Simulation summary

compound & space group & system & functional & remark & result \\
\hline
clean monoclinic HfO₂(001) slab & - & F atom (bonded to Hf of the surface) of reacted F2 (split into 2 × F (on Hf)), surface coverage 0.95 nm⁻² & r²SCAN+rVV10 & the surface is metastable, as it has a lower form; other products may be lower & d(F–Hf_surf) 1.94 angstrom; vertical distance above the highest heavy atom of the adsorbate-free surface 0.2 angstrom \\
hafnium zirconate (HfZrO₄) & No. 7 & Ga-vacancy pair (Ga_Hf–V_O), O position, neighbour shell 2 Hf + 1 Zr averaging 2.11 Å, spin moment 1 μB at q = 0, 0 μB at q = -1 & r2SCAN & one charge is never the lowest (negative U); one vibration describes it poorly; the host also self-traps holes; such barriers missed their lab check, and real ones can be far lower & classical hole trapping barrier from configuration-coordinate potential energy curves, defect charge -1 before capture 0.28 eV; nonradiative hole capture barrier in the Marcus approximation, charge state -1 before capture 0.17 eV \\
monoclinic zirconium(IV) oxide & No. 14 & Y-vacancy pair (Y_Zr–V_O), charge 0, spin 1/2, on the O site with 3 Zr at a mean 2.09 Å, about C1 symmetry, nucleus: Zr with 6 O at 2.05 to 2.27 Å, 3.49 Å from the atom with the most spin & DD-PBE0 on HSE06 geometries & hardly checked against measurements for such a metal; much of the isotropic part may be the PAW potential's error; the isotropic part is numerically unsure by about 3 MHz; the orbital term is left out, and may be large; the isotropic part lacks core polarization & isotropic component of the ⁹¹Zr hyperfine tensor -35.5 MHz \\
substitutional F on the O site in amorphous In-Zn-O (In:Zn = 1:3) & - & in place of an O atom that was bonded to two Zn (1.99, 2.02 Å) and two In (2.13, 2.30 Å) & DD-PBE0 & a learned potential made the glass; not checked against measurements; one site in one model; one of its charges may have a lower form; includes a lasting rearrangement of the glass & (+/−) charge transition level below the CBM -0.80 eV \\
0.25 ML O(hcp)/Ru(0001)-(2×2) & - & C atom (in C6H8Ru; bonded to H, 2 C and Ru; one of 4 alike) of reacted (benzene)(1,3-cyclohexadiene)ruthenium (split into C6H8Ru (on O and Ru) and C6H6 (with no bond to the surface)), surface coverage 0.99 nm⁻² & r²SCAN ΔSCF on r²SCAN+rVV10 geometries & its lab check passed, but had no case like this; other products may be lower & C 1s core-level binding energy relative to E_F (calibrated against one experimental peak) 283.98 eV \\
H-covered Ge(110) & - & reaction Si2Cl6(g) + H* → SiCl3* + SiHCl3(g) (exchange with a surface group; the two bonds swap partners) at a surface Ge atom, 1.36 nm² cell & r²SCAN+rVV10 & not checked against measurements & energy of adsorption before reaction, with negative values for bound states -0.36 eV; energy of the separated products relative to the separated reactants -0.37 eV; pre-desorption reaction energy, from separated reactants to adsorbed products -0.71 eV; desorption energy of the volatile product 0.34 eV \\
4H-carborundum & - & O-vacancy pair (O_C–V_C), hk configuration on C sites, total magnetic moment 0 μ_B for q = +2 and 1 μ_B for q = +1 & HISS + one-dimensional multiphonon theory with HSE06 coupling & such values missed their lab check badly, and real capture can be far faster & direct nonradiative multiphonon hole capture cross section at T = 300 K, initial charge state +1 8.6e-21 cm² \\
bare Mo(110) & - & N atom (bonded to 2 C and Mo, and to Mo of the surface; one of 3 alike) of intact adsorbed Mo(NMe2)4, coverage 0.89 per nm² & RPBE ΔSCF on r²SCAN+rVV10 geometries & not checked against measurements; partly dissociated, with a bond stretched by over 18% & core-level N 1s binding-energy shift (relative to N bonded to 2 C and Mo in gaseous Mo(NMe2)4, after adding the adsorbate-free surface's work function) -0.09 eV \\
magnesium monoxide (MgO) & - & Ti-vacancy pair (Ti_Mg–V_Mg), charge +1, spin 1/2, about Cs symmetry, nucleus: Ti with 6 O at 1.87 to 2.11 Å, part of the defect, 4.57 Å from the atom with the most spin & HSE06 & not checked against measurements; HSE06, which gave the structure, may spread the hole too far & C_Q(⁴⁷Ti) -15.5 MHz; asymmetry parameter η 0.21 \\
amorphous oxide of In and Zn in the atomic ratio 5:1 & - & O atom (neighbours Zn at 1.90 Å (which has 4 O), In at 2.05 Å (5 O), In at 2.21 Å (4 O), In at 2.38 Å (6 O); 2.36 Å from the defect) at an O vacancy (charge 0; the missing O was bonded to 3 In; nearest metals In at 1.8 Å, In at 1.9 Å, In at 2.4 Å, Zn at 3.0 Å and In at 3.8 Å), broadened by 1 eV, energy scale aligned to the experimental peak of ZnO & LAK with a full core hole on r²SCAN geometries & not checked against measurements; a learned potential made the glass & σ_peak (O K-edge absorption, 1st of 2 peaks) 1.01 Mb; cross section at the 2nd of 2 maxima in the O K-edge NEXAFS 0.73 Mb \\
α-aluminum(III) oxide & - & Pd at an interstitial site (Pdᵢ), ground-state configuration along the migration path & PBEsol & the supercell may bias an open shell's anisotropy; not checked against measurements & lowest principal value of the force dipole tensor at defect charge q = +2, Fermi level at the top of the valence band (positive when it dilates the crystal) 18.1 eV; elastic dipole P_mid (intermediate eigenvalue, positive for outward expansion of the crystal), charge +2, E_F = VBM 18.1 eV; largest elastic dipole eigenvalue at charge +2, Fermi energy at the valence-band maximum (positive if the lattice expands) 41.8 eV \\
balanced reaction 8 Ti(CH₃)Cl₃ + 2 SiH₄ → TiSi₂ + 3 TiCl₄ + 4 TiCl₃ + 8 CH₄ (solid TiSi₂, all other species gaseous) & - & - & ωB97M-V with measured sublimation enthalpies and rev-vdW-DF2's formation energy of the solid & this method missed its lab check & heat of reaction at 298 K (ΔH) -5.21 eV \\
zirconium boride (ZrB₂) & No. 191 & Fe diffusing interstitially & optB86b-vdW on r²SCAN geometries & not checked against measurements & activation energy for migration within the (001) plane 1.20 eV; E_m (3D) 1.61 eV; relative energy of the true interstitial configuration, referenced to the most stable configuration with the atom on a host site 0.64 eV; migration barrier for purely interstitial diffusion, without occupying a host lattice site 0.56 eV \\
In-Ga-Zn oxide (amorphous, 2:1:3 metal atomic ratio) & - & In atom (bonded to 6 O; 2.50 Å from the defect) at interstitial H (charge -1; as a hydroxyl; nearest metals In at 2.5 Å, In at 2.5 Å, Zn at 2.9 Å, In at 2.9 Å and Zn at 3.0 Å) & r2SCAN & not checked against measurements; a learned potential made the glass; metals trap two of the electrons, and in HSE06 such forms are almost never as stable as charge +1; includes a lasting rearrangement of the glass; without the cell's charged background, about 0.2 eV higher per unit of positive charge; with the core hole its sign may differ & In 1s XPS binding energy shift (initial-state approximation) referenced to the mean of all In sites in the defect-free film -0.12 eV; initial-state In 1s core-level shift (CLS) from the same atom's binding energy in the pristine structure -0.05 eV \\
F-43m ZnSe containing 6.9×10²⁰ cm⁻³ of Al_Zn defects (3.12% of Zn sites) & - & regularly spaced neutral dopants, constrained to the pristine r2SCAN cell, no SO coupling & TASK on r²SCAN geometries & not checked against measurements; the sampled k-points may miss some valleys & ε_F − ε_c for the undoped host with a jellium background at matched electron concentration 1.044 eV \\
Li-Al codoped zincblende ZnO with 25% and 25% of the cations replaced, respectively & - & zero pressure, one Zn₂₄Li₁₂Al₁₂O₄₈ SQS & PBEsol & not checked against measurements & a-axis lattice constant 4.444 angstrom \\
reaction Rh(Me-amd)(CO)2* + O* → Rh(CH3NC(CH3)NCH2)(CO)2* + OH* on Rh(111) precovered with 10.2 O per nm² & - & 1.57 nm² cell, Me-amd: N,N'-dimethylacetamidinate & optB88-vdW//rev-vdW-DF2 & the same calculation in rev-vdW-DF2 missed its lab check on clean surfaces' barriers; the barrier may be too high, as the path starts above the reactants' lowest state & activation barrier with respect to the separately adsorbed reactants 1.18 eV \\
HfAl₂O₅ (amorphous) & - & one N2 molecule, lowest-energy solute site in one amorphous cell, centred 2.12 Å from the nearest atom of the solute-free host, minimum solute–host separation r(N–O) = 2.40 Å & r²SCAN+rVV10 & not checked against measurements; a learned potential made the glass; for the intact gas, which may also react with the glass & E(host + dissolved gas) − E(host) − E(free gas) 0.74 eV; ΔZPE of dissolution 0.07 eV \\
TaC & Fm-3m & Rh migration by the vacancy mechanism, on Ta's site, paired with a vacancy of Ta & optB86b-vdW on r²SCAN geometries & not checked against measurements & solute–vacancy binding enthalpy at 0 K (positive when the pair is bound) 0.33 eV \\
NH₃-covered Ir(100) & - & 1.19 nm² surface supercell & rev-vdW-DF2 & at best metastable in rev-vdW-DF2; a forced packing, past saturation & work function at a coverage of 8.4 per nm² 2.43 eV; mean Bader partial charge summed over each adsorbate, at 8.4 adsorbates per square nanometer 0.00 e \\
rutile tin(IV) oxide & No. 136 & Ta-vacancy pair (Ta_Sn–V_Sn), charge -2, spin 1/2, about C1 symmetry, nucleus: O with 2 Sn at 2.07 to 2.10 Å, with the most spin & HSE06 & - & a_iso(¹⁷O) -50.0 MHz; anisotropic ¹⁷O hyperfine coupling constant b (A∥ = a + 2b) -134 MHz; ¹⁷O NQCC -14.3 MHz; asymmetry parameter η 0.69; N↑ − N↓ in the atom's Voronoi cell 0.915 electrons; s-orbital spin population in the atom's PAW sphere 0.013 electrons \\
gaseous SnHEt2 & - & name: diethylhydridotin & binary-encounter-Bethe (BEB) theory on G0W0 levels//ωB97X-D3(BJ) & not checked against measurements & total electron-impact ionization cross section Q_ion(8 eV) 0.0744 Å²; total electron-impact ionization cross section Q_ion(10 eV) 0.530 Å²; total electron-impact ionization cross section Q_ion(12 eV) 1.45 Å²; total electron-impact ionization cross section Q_ion(15 eV) 3.48 Å²; total electron-impact ionization cross section Q_ion(20 eV) 7.67 Å²; total electron-impact ionization cross section Q_ion(30 eV) 13.2 Å² \\
gallium monoarsenide (GaAs) & No. 216 & As-site Si at the As core of the 90° Lomer dislocation, Burgers vector 1/2⟨110⟩, line along ⟨110⟩, glide plane (001), core structure: 5/7 ring, one defect per 16.0 Å of line & r2SCAN & this method missed its lab check in Si; includes the potential of a charged line, which depends on the cell; the crystal between the cell's cores is strongly sheared & E_b to the dislocation (E_b > 0 attractive), E_F − E_VBM = 0.24 eV 0.79 eV; E_b to the dislocation (E_b > 0 attractive), E_F − E_VBM = 0.37 eV 0.79 eV \\
aqueous cleavage of the Ge-F bond of Ge(OH)3-F by F⁻ & - & associative attack at 1 molar etchant, with 3 more water molecules included explicitly & r²SCAN-D4/SMD//B3LYP-D4 & this method missed its lab check; the change with temperature is unreliable & log10(k_Eyring/s⁻¹) per bond at 80 °C with 1 mol/L etchant 8.2 \\